{"formula": "ordered Ge₀.₀₆₂₅Si₀.₉₃₇₅C", "sg": "I4̄3m, cubic", "case": "temperature: 300", "xc": "r2SCAN", "share of the heat-carrying phonons' scattering that is by four-phonon collisions at 300 K by the Boltzmann equation in r2SCAN [%]": 1.1}
{"formula": "B₅As₄P", "sg": "I4̄m2, tetragonal", "case": "temperature: 300", "xc": "r2SCAN", "share of the heat-carrying phonons' scattering that is by four-phonon collisions at 300 K by the Boltzmann equation in r2SCAN [%]": 9.7, "free path beyond which half of the heat is carried at 300 K by the Boltzmann equation in r2SCAN [nm]": 581.1}
{"formula": "LuMgCrO4", "sg": "Imma", "case": "temperature: 300", "xc": "r2SCAN", "share of the heat-carrying phonons' scattering that is by four-phonon collisions at 300 K by the Boltzmann equation in r2SCAN [%]": 3.9, "free path beyond which half of the heat is carried at 300 K by the Boltzmann equation in r2SCAN [nm]": 216.1}
{"formula": "CsRbIr₂Ta₂O₁₂", "sg": "Imm2, orthorhombic", "case": "temperature: 300", "xc": "r2SCAN", "share of the heat-carrying phonons' scattering that is by four-phonon collisions at 300 K by the Boltzmann equation in r2SCAN [%]": 14.4, "free path beyond which half of the heat is carried at 300 K by the Boltzmann equation in r2SCAN [nm]": 6.3}
{"formula": "diphosphorus trisulfide", "sg": "P2₁/c, monoclinic", "case": "temperature: 300", "xc": "r2SCAN+rVV10", "share of the heat-carrying phonons' scattering that is by four-phonon collisions at 300 K by the Boltzmann equation in r2SCAN [%]": 8.0, "free path beyond which half of the heat is carried at 300 K by the Boltzmann equation in r2SCAN [nm]": 10.0}
{"formula": "Cs2Ni2W3O12", "sg": "P213", "case": "temperature: 300", "xc": "r2SCAN", "share of the heat-carrying phonons' scattering that is by four-phonon collisions at 300 K by the Boltzmann equation in r2SCAN [%]": 22.0, "free path beyond which half of the heat is carried at 300 K by the Boltzmann equation in r2SCAN [nm]": 22.1}
{"formula": "CuHg2GaSe4", "sg": "I-42m", "case": "temperature: 300", "xc": "r2SCAN", "share of the heat-carrying phonons' scattering that is by four-phonon collisions at 300 K by the Boltzmann equation in r2SCAN [%]": 32.0, "free path beyond which half of the heat is carried at 300 K by the Boltzmann equation in r2SCAN [nm]": 7.1}
{"formula": "Gd3PSe3", "sg": "Pm-3m", "case": "temperature: 300", "xc": "r2SCAN", "share of the heat-carrying phonons' scattering that is by four-phonon collisions at 300 K by the Boltzmann equation in r2SCAN [%]": 9.1, "free path beyond which half of the heat is carried at 300 K by the Boltzmann equation in r2SCAN [nm]": 46.2}